Computed values

compound & system & theory & remark & result \\
\hline
hydroxylated (0001) surface of hexagonal La$_{2}$O$_{3}$ with 10.0 OH groups per nm² & C atom (in CHO2; bonded to H and 2 O) of reacted HCOOH (split into CHO2 (on La) and H (on O)), coverage = 0.83/nm2 & HSE06 ΔSCF on r²SCAN+rVV10 geometries & its lab check passed, but had no case like this; one of several forms of this termination; the surface is metastable, as it has a lower form; other products may be lower; a little less sure, as it converged slowly & E$_{B}$(C 1s) (adsorbate-free surface E$_{vac}$ = 0, calibrated to one experimental line) 292.16 eV \\
aqueous cleavage of the Si-Si bond of Si(OSiH3)2(SiH3)-SiH3 (a cluster model of silicon under its native oxide) by F⁻ & microsolvated by 3 extra waters, 1 mol/L etchant, associative route & PBE0-D3(BJ)/SMD//B3LYP-D4 & this method missed its lab check & Gibbs free energy of TS3 (Si-O bond formation) relative to the separated reactants at 25 °C 70.7 kJ/mol; ΔG(INT3) vs. separated reactants (bond broken, new group on the center, 25 °C) 66.8 kJ/mol \\